DFT results

Calculations on an O atom (bonded to 3 Hf at 2.04 to 2.14 Å; 6.1 Å into the amorphous HfO2 from the interface) in a stack of HfO2 on GaAs(001) (Ga-term.) with HSE06 ΔSCF (remark: atoms' shifts narrowly missed their lab check; one small model of the interface) yield an O 1s binding energy shift relative to the average inside the amorphous HfO2 of 0.31 eV.